DFT results

phonons alone in r2SCAN, at 300 K run on Nb6InC4 in Cmcm finished: electron mean free path λ at room temperature (r2SCAN) = 4.4 nm